crystal	theory	remark	W_sep [J/m²]
film of cubic YZn(110) on α-GaGeTe(0001)	r²SCAN+rVV10	this method failed a lab check: work of separation	0.880